{"compound": "Sn2Ge3Si3", "space_group": "Pm", "method": "SevenNet-0 (machine-learned potential)", "energy of formation [eV per atom]": 0.1}
{"compound": "PbSn", "space_group": "P4/mmm", "method": "PET-OMAD-S (machine-learned potential)", "energy of formation [eV per atom]": 0.1}
{"compound": "Fe4O5 (iron oxide)", "space_group": "Cmcm, No. 63", "method": "PBE", "remark": "not the ground state", "energy of formation [eV per atom]": -1.0}
{"compound": "Pb3Hg2S5 (lead mercury sulfide)", "space_group": "C2/m, No. 12", "method": "r²SCAN", "energy of formation [eV per atom]": -0.4}
{"compound": "AlB3N2Sb2", "space_group": "P3m1", "method": "LDA", "energy of formation [eV per atom]": 0.2}
{"compound": "BAs", "system": "freestanding sheet", "method": "PBE", "energy of formation [eV per atom]": 0.4}
{"compound": "Lu-Ni-In-Al compound LuNiIn2Al2", "space_group": "Cmcm, No. 63", "method": "PBE", "energy of formation [eV per atom]": -0.3}
{"compound": "S3Cl2", "space_group": "P21/c, No. 14", "method": "SevenNet-l3i5+D3(BJ) (machine-learned potential)", "energy of formation [eV per atom]": -0.2}
{"compound": "TiZr2Ta5Si4 (titanium zirconium tantalum silicide)", "space_group": "Cmm2, No. 35", "method": "r²SCAN", "energy of formation [eV per atom]": -0.7}
{"compound": "Ta3V7Ge6 (tantalum vanadium germanide)", "space_group": "P-62m, No. 189", "method": "PBEsol", "energy of formation [eV per atom]": -0.4}
{"compound": "In4PN3", "space_group": "P-43m, No. 215", "method": "MACE-MPA-0 (machine-learned potential)", "energy of formation [eV per atom]": 0.1}
{"compound": "Ga4Te3Se", "space_group": "P-3m1, No. 164", "system": "P-3m1 order with 0% unlike pairs", "method": "PBE+D3(BJ)", "energy of formation [eV per atom]": -0.4}
{"compound": "GaAlAsSb", "space_group": "R3m, No. 160", "method": "r²SCAN", "remark": "doubtful: it includes the strain energy of another functional's geometry", "energy of formation [eV per atom]": -0.4}
{"compound": "Sn7Ge3Si6", "space_group": "Pm, No. 6", "method": "PET-MAD-S 1.6 (machine-learned potential)", "energy of formation [eV per atom]": 0.2}
{"compound": "Heusler AuCuZn2", "space_group": "Fm-3m, No. 225", "method": "PBE+D3", "energy of formation [eV per atom]": -0.2}
{"compound": "Ge2ZrTiO6", "space_group": "I4mm, No. 107", "method": "LDA", "remark": "doubtful: it includes the strain energy of another functional's geometry", "energy of formation [eV per atom]": -2.5}